Calculated properties

formula  system  method  remark  relative energy (references: bulk monoclinic P21/c and free H2O, 0 K) [meV per cation]  total energy of the corresponding bulk phase relative to the bulk m-phase (P21/c) [meV per cation]
unsupported (100) nanosheet comprising 6 cationic layers of orthorhombic Pca21-HfO2  polar axis c, with 3 H2O taken up on each face per 25 Å² cell  r2SCAN on r2SCAN+rVV10 geometries  not checked against measurements  -80.1  61.7
unsupported (010) nanosheet comprising 6 cationic layers of orthorhombic Pca21-Hf0.5Zr0.5O2  polar axis c, Hf and Zr in alternate planes, with 1 H2O taken up on each face per 27 Å² cell  PBEsol on r2SCAN+rVV10 geometries  not checked against measurements  249.3  55.2
free-standing (110) slab of tetragonal (P42/nmc) ZrO2 with 8 cation layers  indexed on a 3.6 × 3.6 × 5.2 Å cell, with 2 H2O taken up on each face per 26 Å² cell  HSE06 on r2SCAN+rVV10 geometries  not checked against measurements  70.8  95.3